Simulation summary

r2SCAN meta-GGA gives AuZrHfN (Cmcm, no. 63) an absorption of a small sphere in water (400 to 700 nm) of 17 μm²/μm³ and an absorption of a small sphere in water (700 to 1350 nm) of 4.5 μm²/μm³.

r2SCAN meta-GGA gives Au4ZnAl2 (Pbam) a unscreened plasma energy of free electrons of 6.27 eV, a least unscreened plasma energy over polarisations of 6.05 eV, a lowest plasmon of 11.83 eV, a plasmonic quality −ε1/ε2 at 633 nm of 0.40, a sunlight absorbed by an opaque piece of 30 % and a daylight through a 10 nm film of 21 %.

r²SCAN+rVV10 gives Bi₂Sr₄S (Cmce, no. 64) a bulk modulus of 34 GPa.

r2SCAN meta-GGA predicts that TiRhIrCu (F-43m) has an interband ε2 (0.5 eV) of 83, an interband ε2 (0.75 eV) of 30, an interband ε2 (1 eV) of 17, an interband ε2 (1.25 eV) of 29, an interband ε2 (1.5 eV) of 43 and an interband ε2 (2 eV) of 34.

r2SCAN meta-GGA gives Zn₅IrZr₆ (Cmmm, no. 65) an absorption of a small sphere in water (400 to 700 nm) of 14 μm²/μm³ and an absorption of a small sphere in water (700 to 1350 nm) of 4.4 μm²/μm³.

r2SCAN meta-GGA gives NiV₁₂Si₃ (Pmmm, no. 47) a nearest neighbours (V–V) of 2.20 Å, a nearest neighbours (V–Ni) of 2.58 Å and a nearest neighbours (V–Si) of 2.58 Å.

r²SCAN+rVV10 shifted to the HSE06 gap predicts that PuEr₂Cs₂S₆ (C2/m, no. 12) has a refractive index at long wavelengths of 2.14, an electronic permittivity of 4.59, a refractive index at 589 nm of 2.28, a birefringence at long wavelengths of 0.179, a birefringence at 589 nm of 0.284 and an onset of direct absorption at 1 per μm of 2.24 eV.

r2SCAN meta-GGA gives GaAu₁₁Y (C2/m, no. 12) an absorption of a small sphere in water (400 to 700 nm) of 23 μm²/μm³ and an absorption of a small sphere in water (700 to 1350 nm) of 3.5 μm²/μm³.

r²SCAN+U predicts that WCrO₃ (P2₁/c, no. 14) has a bulk modulus of 176 GPa.

r2SCAN meta-GGA predicts that PrCuSn (P63/mmc) (remark: metallic, and in good metals electrons carry most of the heat) has a bulk over shear modulus of 1.60, a longitudinal sound speed of 4.29 km/s, a transverse sound speed of 2.50 km/s, a mean sound speed of 2.78 km/s, a Debye temperature of 286 K and a minimum lattice thermal conductivity of 0.62 W/(m K).

r2SCAN meta-GGA predicts that In₂Ag₃Hf₂ (C2/m, no. 12) has a unscreened plasma energy of free electrons of 3.58 eV, a least unscreened plasma energy over polarisations of 3.23 eV, a lowest plasmon of 12.11 eV, a plasmonic quality −ε1/ε2 at 633 nm of 0.03, a sunlight absorbed by an opaque piece of 41 % and a daylight through a 10 nm film of 21 %.

r²SCAN+U gives ScNiTeO₆ (P4₂nm, no. 102) a gap slope with pressure of 32.6 meV/GPa, a theoretical gap slope with log volume of -5.25 eV, a theoretical least direct gap slope with log volume of -4.85 eV, a log moment slope with log volume of 2.85 and a hydrostatic bulk modulus of 161 GPa.

r2SCAN meta-GGA gives MnCrV₂ (P4/mmm, no. 123) a mean Bader charge (V) of 0.55 e, a mean Bader charge (Cr) of -0.40 e and a mean Bader charge (Mn) of -0.70 e.

r²SCAN+U gives PuTlRb₂Cl₆ (P2₁/c, no. 14) a formation energy of -2.14 eV per atom.

r2SCAN meta-GGA predicts that Bi₃O₄Cl (P4/mmm, no. 123) has an energy above hull of 4 meV/atom, a cohesive energy of 3.79 eV/atom, a density of 8.61 g/cm³ and a formation energy with spin-orbit coupling of -1.173 eV/atom.

r2SCAN meta-GGA gives Mg6In2Sn (P42/mnm) a mean Bader charge (Mg) of 1.06 e, a mean Bader charge (In) of -2.29 e and a mean Bader charge (Sn) of -1.78 e.